First-principles data

HSE run on A-La₂O₃, defect pair of a La monovacancy and substitutional Zr on the La site (V_La–Zr_La) (remark: the host may rearrange around Zr_La–v_La(0)) finished: transition level ε(0/2−) measured from the VBM = 1.66 eV, transition level ε(0/2−) measured down from the CBM = 3.65 eV